{"compound": "Li2HgSiTe4", "space_group": "I-42m", "method": "PBEsol", "bulk modulus [GPa]": 30}
{"compound": "RuCo3Si4", "space_group": "R3", "method": "TPSS", "density of states within about 0.2 eV of the Fermi level [states/eV per atom]": 0.480, "spin polarisation near the Fermi level [%]": -60.92, "largest spin moment on one atom [μB]": 0.317}
{"compound": "GeSi3C3Sn", "space_group": "P3m1", "system": "[1-100] axis strained uniaxially by -1%", "method": "PBEsol", "lattice constant a [Å]": 3.328, "density [g/cm³]": 4.672, "mean distance to the nearest neighbour [Å]": 1.961}
{"compound": "Nb2Mo2Se5Te3", "space_group": "Pm", "system": "[001] axis strained uniaxially by +0.8%", "method": "r2SCAN+rVV10", "volume [Å³/atom]": 23.6}